DFT results

Formula, Symmetry, System, Functional, Result, experiment
Zr₂NbC₂ (zirconium niobium carbide), "C2/m, No. 12", -, r2SCAN, calculated density 6.69 g/cm3; energy relative to competing phases 81 meV per atom; cohesive energy of the solid 7.36 eV/atom; N(EF) 0.47 per eV per atom, -
Ba₃Hf₂O₇ (barium hafnium oxide), "I4/mmm, No. 139", -, r2SCAN+U, calculated density 7.70 g/cm3; energy relative to competing phases -1 meV per atom, -
GdCl2, P63/mmc, -, r2SCAN+rVV10, calculated density 4.87 g/cm3; energy relative to competing phases -15 meV per atom; cohesive energy of the solid 4.73 eV/atom, -
Mn₂RhTe₆ (manganese rhodium telluride), "C2/m, No. 12", -, r2SCAN+rVV10, calculated density 7.04 g/cm3; energy relative to competing phases 25 meV per atom; cohesive energy of the solid 3.49 eV/atom; N(EF) 0.28 per eV per atom, -
Er₂CoAl₄Ge₂ (erbium cobalt aluminum germanide), "I4/mmm, No. 139", -, r2SCAN, calculated density 6.67 g/cm3; energy relative to competing phases -54 meV per atom; N(EF) 0.19 per eV per atom, -
LiLuW2O8, P2/c, -, r2SCAN, calculated density 7.89 g/cm3; energy relative to competing phases -25 meV per atom; cohesive energy of the solid 6.45 eV/atom, -
AlVO3, R3c, -, r2SCAN+rVV10, calculated density 4.53 g/cm3; energy relative to competing phases 60 meV per atom; cohesive energy of the solid 6.42 eV/atom, -
In₃SnO₆ (indium tin oxide), "R3̄, No. 148", -, r2SCAN, calculated density 6.88 g/cm3; energy relative to competing phases 107 meV per atom; cohesive energy of the solid 4.45 eV/atom; N(EF) 0.09 per eV per atom, -
LaSnO (lanthanum tin oxide), "P4/nmm, No. 129", -, rev-vdW-DF2, calculated density 6.54 g/cm3; energy relative to competing phases -32 meV per atom; N(EF) 0.23 per eV per atom, -
ZnMnCl₄ (zinc manganese chloride), "R3̄m, No. 166", -, r2SCAN+U+rVV10, calculated density 3.32 g/cm3; energy relative to competing phases 14 meV per atom, -
ScNbN₂ (scandium niobium nitride), "P6₃/mmc, No. 194", -, r2SCAN, calculated density 6.38 g/cm3; energy relative to competing phases -104 meV per atom; cohesive energy of the solid 6.88 eV/atom, -
Nd₃Dy intermetallic, "P6₃/mmc, No. 194", -, r2SCAN+rVV10, calculated density 7.15 g/cm3; N(EF) 1.25 per eV per atom, -
ClGdO₄W, "C2/m, No. 12", -, r2SCAN, calculated density 5.83 g/cm3; energy relative to competing phases -17 meV per atom; cohesive energy of the solid 6.33 eV/atom, -
K₄MgBr₆ (potassium magnesium bromide), "R3̄c, No. 167", -, r2SCAN, calculated density 3.04 g/cm3; energy relative to competing phases 0 meV per atom; cohesive energy of the solid 3.11 eV/atom, -
PrFe₄B₄ (praseodymium iron boride), "P4₂/n, No. 86", -, r2SCAN, calculated density 6.86 g/cm3; energy relative to competing phases 53 meV per atom; N(EF) 0.43 per eV per atom, -
Mo₁₅O₄₈SeY₁₆, "P1̄, No. 2", -, r2SCAN+U, calculated density 6.19 g/cm3; energy relative to competing phases 70 meV per atom, -
Cu₂HgS₂SiTe₂, "C2, No. 5", -, r2SCAN+rVV10, calculated density 6.10 g/cm3; energy relative to competing phases 71 meV per atom; cohesive energy of the solid 3.39 eV/atom, -
CuC₂N₄H₃, "P2₁/c, No. 14", -, r2SCAN+rVV10, calculated density 2.69 g/cm3; energy relative to competing phases 147 meV per atom; cohesive energy of the solid 4.60 eV/atom, -
BiNO₅Sr, "Cm, No. 8", -, r2SCAN, calculated density 5.41 g/cm3; energy relative to competing phases -28 meV per atom; cohesive energy of the solid 4.38 eV/atom, -
Hf₄N₇OY₄, "R3m, No. 160", nonmagnetic calculation, r2SCAN, calculated density 9.56 g/cm3; cohesive energy of the solid 6.97 eV/atom; N(EF) 0.217 per eV per atom, -
NO₃PSr₂, "Pnma, No. 62", -, r2SCAN, calculated density 4.57 g/cm3; energy relative to competing phases -46 meV per atom; cohesive energy of the solid 5.53 eV/atom, -
CuAu-ordered copper aluminium diselenide, "P4̄m2, No. 115", -, r2SCAN, calculated density 4.79 g/cm3; energy relative to competing phases 12 meV per atom; cohesive energy of the solid 3.88 eV/atom, "CuAlSe2 (chalcopyrite, I-42d): density = 4.7 g/cm³"
alpha-bismuth tetratitanate, -, -, r2SCAN, calculated density 6.24 g/cm3; energy relative to competing phases -5 meV per atom; cohesive energy of the solid 5.96 eV/atom, "density = 6.1 g/cm³ (single crystal, pycnometric)"
YbNi2, Fd-3m, -, r2SCAN, calculated density 11.01 g/cm3; energy relative to competing phases -35 meV per atom; cohesive energy of the solid 4.09 eV/atom; N(EF) 1.66 per eV per atom, -